First-principles data

- MgCrF6 (R-3), transition: Curie: HSE06 fit to orders, Monte Carlo Curie temperature by the fit to orders in HSE06 2 K
- SrCu3Mn4O12 (Im-3), transition: Curie: HSE06 fit to orders, Monte Carlo Curie temperature by the fit to orders in HSE06 155 K
- Ba5Cr5O14 (P-3m1), transition: Curie: HSE06 fit to orders, Monte Carlo Curie temperature by the fit to orders in HSE06 139 K